DFT results

the reaction SiCl4* → SiCl3* + Cl* on Ru/Si-terminated CsCl-type RuSi(110) precovered with 12.3 O per nm², 0.97 nm² cell | r²SCAN+rVV10//rev-vdW-DF2 (remark: the same calculation in rev-vdW-DF2 missed its lab check on clean surfaces' barriers; the layer has a lower arrangement that the search missed; the surface itself rearranges; counts from the reactant's rearranged layer; the search may have missed a lower arrangement of the layer; may include a further rebuilding of the surface; only an estimate, as no saddle converged; DFT didn't follow the whole path; the clean surface's value is doubtful) | energy of the transition state less that on the clean surface, both relative to the gas 1.47 eV
CH₃OH coadsorbed with EtCp on Ir(211) (EtCp preadsorbed at 1.6 nm⁻²), in-plane cell area 1.82 nm² | rev-vdW-DF2 | net Bader charge on the adsorbate 0.06 e | work function change on adsorption -0.21 eV | highest harmonic wavenumber of the adsorbate 3415 cm-1
otherwise H-covered Si(110), gain peak (mostly the Ge-H stretch of GeH3 bonded to Si; the lower in wavenumber of 2 such) in the infrared difference spectrum (after less before, reacting groups only, field normal to the surface, 20 cm-1 line width) of the step Ge2H6(g) → GeH3* + GeH3* (at two top atoms that face each other across a trough (bare Si and bare Si)), 1.3 nm² cell | r²SCAN+rVV10 (remark: the product may have lower forms) | harmonic wavenumber 2121 cm-1
GaAs(110) slab with a single H adsorbed on every top-layer As and a single OH on every top-layer Ga, band of the Ga-O stretch of OH bonded to Ga (6 modes per cell), in-plane cell area of 1.4 nm² | r²SCAN+rVV10 (remark: not checked against measurements) | infrared intensity (per cell, field normal to the surface) 100 km/mol
cubic PtAl₂ (Fm3̄m), fluorite, under uniaxial compressive stress in the [100] direction | r2SCAN meta-GGA (remark: past the first instability in r2SCAN) | true compressive stress (at 24% compressive strain) 65.1 GPa | true compressive stress (at 26% compressive strain) 78.6 GPa | true compressive stress (at 28% compressive strain) 94.1 GPa | true compressive stress (at 30% compressive strain) 111.2 GPa
Ir in place of one Rh atom 5.2 Å below the Rh(110) surface | rev-vdW-DF2 | height of Ir above the clean surface's top atoms -5.22 Å | displacement of Ir from the lattice site 0.01 Å | distance from Ir to the nearest Rh 2.64 Å | Bader charge of Ir -0.10 e | largest displacement of a host atom 0.01 Å
a-Al₃O₃N, one N2 molecule, at one cell's bottleneck, in a ring of 5 Al, 1 N and 4 O atoms, centred 0.92 Å from the nearest atom of the undisturbed glass, closest contact N to O 2.19 Å, at the transition state | r²SCAN+rVV10 (remark: a learned potential made the glass; bonds of the glass change; for the intact gas, which may also react with the glass; the gas is partly an ion, which semilocal DFT favours; one of the path's saddles is unconfirmed, so the barrier may be too low) | harmonic wavenumber of the guest with the glass held still (highest mode) 2260 cm-1 | harmonic wavenumber of the guest with the glass held still (2nd highest mode) 460 cm-1 | harmonic wavenumber of the guest with the glass held still (3rd highest mode) 390 cm-1 | harmonic wavenumber of the guest with the glass held still (4th highest mode) 280 cm-1 | harmonic wavenumber of the guest with the glass held still (5th highest mode) 240 cm-1
antipolar o-HfO₂ (Pbca) doped with 6.25 cat.% Gd and with F on 3.12% of the anion sites, relaxed lattice parameters and positions (zero stress), one Hf₃₀Gd₂O₆₂F₂ SQS, no configurational averaging | DFT (PBEsol) (remark: not checked against measurements) | shortest edge of the pseudocubic cell 5.015 Å | middle edge of the pseudocubic cell 5.077 Å | longest edge of the pseudocubic cell 5.240 Å
clean Y₂O₃(111) (bixbyite, space group Ia-3), Br atom (bonded to 3 Y of the surface) of reacted HBr (split into Br (on Y) and H (on O)), surface concentration Γ = 0.52 nm⁻² | PBEsol ΔSCF on r²SCAN+rVV10 geometries (remark: its lab check passed, but had no case like this; other products may be lower) | core-level Br 3d5/2 binding energy (from the vacuum level of the adsorbate-free surface, calibrated to one measured line) 73.78 eV
an adatom of Mg on free-standing monolayer 2H-MoTe2 | r²SCAN+rVV10 (remark: not checked against measurements) | binding energy of the free neutral atom to the sheet (positive if bound) 0.35 eV
aqueous cleavage of the Si-O bond of Si(OH)3-OB(OH)3⁻ (a cluster model of borosilicate glass) by HF with H3PO4, 3 additional explicit water molecules, 1 M preassociated etchant, associative pathway | ωB97M-V/SMD//B3LYP-D4 (remark: this method missed its lab check) | electronic energy of the product complex relative to the separated reactants -106.2 kJ/mol
HfB2 (P6/mmm), O trapped at a vacancy of Hf, O next to 1 B | r²SCAN+rVV10 on rescaled r²SCAN geometries (remark: not checked against measurements) | binding energy of interstitial O to the vacancy (positive if they attract, without zero-point energy) 1.78 eV | binding energy of interstitial O to the vacancy (positive if they attract, with zero-point energy from r2SCAN) 1.82 eV
NbB2 (P6/mmm), Sb migration by the vacancy mechanism, on Nb's site, paired with a vacancy of Nb | optB86b-vdW on r²SCAN geometries (remark: not checked against measurements; activation energies built on it missed their lab check) | migration barrier (within the (001) plane) 5.23 eV | upper bound on the migration barrier (in all three dimensions) 7.82 eV | top of the highest hop in which the guest moves (above the lowest guest-vacancy pair) 1.67 eV
Ti-doped monoclinic Hf₀.₇₅Zr₀.₂₅O₂ (P21/c) with 6.25% of cation sites substituted, relaxed lattice parameters and positions (zero stress), one Hf₂₃Zr₇Ti₂O₆₄ SQS, no configurational averaging | DFT (PBEsol) | mean static permittivity (at fixed strain) 19.9 | lowest principal static permittivity (at fixed strain) 16.0 | middle principal static permittivity (at fixed strain) 20.6 | highest principal static permittivity (at fixed strain) 23.1
elementary step MoBr₄(ads) + Si(ads) → MoBr₃(ads) + SiBr(ads) on the Si-terminated (110) surface of Mo₅Si₃ | harmonic transition-state theory on r²SCAN+rVV10//rev-vdW-DF2 (remark: the same calculation in rev-vdW-DF2 missed its lab check on barriers; only an estimate, as no saddle converged) | log10 of the backward rate constant in s⁻¹ (300 °C, per site at unit coverages) -4.5
second transition state in the aqueous cleavage of the Si-O bond of SiF-O at a corner of the prism Si6O9, on the edge between its two triangles, whose other corners bear H (a cluster model of SiO2) by HF2⁻, 3 further explicit waters, etchant at 1 mol/L, associative path; at this point: Si-F forms and H transfer | ωB97M-V/SMD//B3LYP-D4 | Si-O Wiberg bond order (bond to the leaving group) 0.59 | intrinsic atomic orbital charge on the central Si 1.92 e | intrinsic atomic orbital charge on the leaving O -1.01 e | Si-F Wiberg bond order (forming bond) 0.20
missing O atom with 2 H atoms added, near the boundary of amorphous HfO₂ on amorphous SiO₂, distance from interface 1 into the amorphous HfO₂: 2.0 Å | r2SCAN meta-GGA (remark: one site in one model; the defect moves or rebonds away from this site; a lower structure may be missing; not checked against measurements) | passivation reaction energy (negative if exothermic) exchanging atoms with H2 molecules (Fermi level at mid-gap of amorphous HfO2) -0.09 eV
cubic NiSi₂ (Fm3̄m), chromium-for-nickel substitution (Cr(Ni)), Δμi ≤ 0 and vacancy E_f ≥ 0 as the only bounds on the rich limits, no limits from other compounds | optB86b-vdW on r²SCAN geometries (remark: not checked against measurements) | solution energy (Ni-rich, Cr from bulk Cr) 0.69 eV | solution energy (Si-rich, Cr from bulk Cr) -0.30 eV
RuAl(110) at a terrace Br density of 1.0 per nm², etch step *RuBr + *Br → RuBr2(g) (the Ru is an adatom, and takes Br from the terrace), surface area of 1.00 nm² per cell | rev-vdW-DF2//r²SCAN+rVV10 (remark: not checked against measurements; its electronic state is in doubt; r2SCAN+rVV10's magnetism here may be an artefact; the open-shell product is less sure) | reaction energy (to the separated products) 5.36 eV | desorption energy of the gaseous product 5.13 eV
amorphous HfO₂/amorphous SiO₂ stack sandwiched between TiN(001) electrodes with 1.7 additional oxygen atoms/nm², O atom (bonded to 3 Hf at 1.98 to 2.45 Å; 2.7 Å from the defect's centre; 2.6 Å into the amorphous HfO2 from the electrode's outer plane) at a Ti vacancy (in the electrode's outer plane against the amorphous HfO2) in a stack | PBEsol ΔSCF on r²SCAN geometries (remark: atoms' shifts narrowly missed their lab check; one small model of the interface; the stack has a lower, rebuilt form) | core-level O 1s binding-energy shift (relative to the same atom without the defect) -0.07 eV | initial-state part of the O 1s shift (relative to the same atom without the defect) -0.36 eV | final-state (screening) part of the O 1s shift (relative to the same atom without the defect) 0.29 eV
Al3Sc (Pm-3m), free-standing 2.03 nm diameter [110] nanowire, 110 atoms per repeat, as Al82Sc28, 300 K, current along the wire | r2SCAN meta-GGA (remark: not checked against measurements; a slightly lower magnetic state may exist) | ballistic conductance 12.5 G₀ | ballistic conductance per cross-sectional area 0.298 ×10¹⁵ S/m² | ratio to the bulk's ballistic conductance per area 0.522 | ratio to the bulk's conductivity (at the same constant relaxation time) 0.176
diffusion of oxygen along the Σ3 (112)[11̄0] symmetrical tilt grain boundary in body-centered cubic molybdenum | DFT (PBEsol) (remark: the same calculation in r2SCAN missed its lab check; the path in the bulk is nearly flat, and its top is unsure) | activation energy in the easiest direction minus the bulk's 0.91 eV | activation energy in the easiest direction minus the bulk's, plus the segregation energy -0.61 eV
α-Al₂O₃, magnesium–hafnium complex (Mg(Al)–Hf(Al)), charge -1, spin 1/2, about C3 symmetry, nucleus: O with 2 Al at 1.82 Å, 1 Mg at 2.13 Å and 1 Hf at 2.14 Å, 2.14 Å from the atom with the most spin, mean of 3 alike | HSE06 hybrid DFT | isotropic ¹⁷O hyperfine coupling a -8.95 MHz | axial ¹⁷O hyperfine coupling b (A∥ = a + 2b) -2.64 MHz | quadrupole coupling eQVzz/h of ¹⁷O -2.87 MHz | field-gradient asymmetry η 0.65 | net spin on the atom (in its Voronoi cell) 0.029 electrons | net s spin on the atom (in its PAW sphere) 0.001 electrons
ZrC (Fm-3m), Rh on Zr's site | RPBE on r²SCAN geometries (remark: not checked against measurements) | solution energy (against bulk Rh and bulk Zr) 4.32 eV
the reaction Ni(CH2CHCH2)(Cp)* → Ni(Cp)* + CH2CHCH2* on Ni-terminated δ-Ni2Si(100) (axes b < a < c) precovered with 1.9 CH2CHCH2 per nm², 1.05 nm² cell | harmonic transition-state theory on rev-vdW-DF2 (remark: this method missed its lab check on clean surfaces' barriers; the layer rearranges into a higher form than its reference, and a lower one may exist; an adsorbate's ring lies on the surface, and has nearly left its metal; no saddle was found on the path; may be too fast, as any rise to the separated fragments isn't counted) | log10 of the forward rate constant in s⁻¹ (200 °C) 7.8 | log10 of the forward rate constant in s⁻¹ (300 °C) 9.0 | log10 of the forward rate constant in s⁻¹ (400 °C) 9.9
h-BN (P63/mmc), B on N's site next to interstitial H, at the measured lattice, charge -1, atom: N with 3 B at 1.42 to 1.46 Å, 2.6 Å from the defect | HSE06 ΔSCF on r²SCAN geometries (remark: such values missed their lab check) | core-level N 1s binding-energy shift (relative to the perfect crystal) -1.38 eV
HCl/anatase-TiO₂(001) (coverage 10.9 nm⁻², clean starting surface), surface area of 1.28 nm² per cell | r²SCAN+rVV10 (remark: a rebuilt layer, which a real surface needn't reach; from a provisional projection; the starting surface has a lower form) | mean ICOHP of the intact back bonds to O before the modification (lifted surface Ti bonded to 4 Cl of the added atoms) -5.30 eV | mean ICOHP of the intact back bonds to O after the modification (lifted surface Ti bonded to 4 Cl of the added atoms) -2.59 eV
In-Ga-Zn oxide (amorphous, 1:2:1 metal atomic ratio), O atom (bonded to 2 Ga and 1 Zn; 3.44 Å from the defect) at an O vacancy holding one H (charge -1; as H on metal; the missing O was bonded to 2 In and 1 Ga; nearest metals Zn at 1.6 Å, Ga at 1.7 Å, In at 2.3 Å, In at 2.5 Å and In at 3.7 Å) | HSE06 on r²SCAN geometries (remark: such values missed their lab check; a learned potential made the glass; metals trap two of the electrons, and in HSE06 such forms are almost never as stable as charge +1) | quadrupole coupling C_Q of ¹⁷O 4.62 MHz
hexagonal VN (P6̄m2), one extra Ir atom, having replaced one N by kick-out, that N pushed off its site | r2SCAN meta-GGA | Bader charge of Ir -0.44 e | magnetic moment of Ir 0 μB | relaxation volume 25.8 Å³ | shortest Ir-N distance 1.92 Å | shortest Ir-V distance 2.19 Å
decomposition of SiH₂F₂* into SiH₂F* and F* over Ni/Si-terminated NiSi(010) (lattice constants ordered b < a < c) | harmonic transition-state theory on RPBE//rev-vdW-DF2 (remark: a bond is so stretched that an adsorbate may be little more than its pieces) | log10 of the backward rate constant in s⁻¹ (300 °C, per site at unit coverages) 1.8
a-InZnO (In:Zn = 1:5), O atom (neighbours Zn at 1.90 Å (which has 3 O), Zn at 2.02 Å (4 O), Zn at 2.09 Å (4 O), In at 2.24 Å (5 O); 2.25 Å from the defect) at an O vacancy holding one H (charge +1; as H on metal; the missing O was bonded to 4 Zn; nearest metals Zn at 1.9 Å, Zn at 2.0 Å, Zn at 2.1 Å, Zn at 2.1 Å and Zn at 3.5 Å) | r²SCAN ΔSCF (remark: not checked against measurements; a learned potential made the glass; without the cell's charged background, about 0.2 eV higher per unit of positive charge) | core-level O 1s binding-energy shift (relative to its element's mean in the defect-free film) 0.22 eV
amorphous InGaZnO4 (cooled at 3 K/ps), Zn atom (bonded to 5 O at 1.92 to 2.17 Å), defect-free, quenched sample 6 | LAK on r²SCAN geometries (remark: such values missed their lab check; a learned potential made the glass; the sign means little, as η is near 1) | quadrupole coupling C_Q of ⁶⁷Zn -14.4 MHz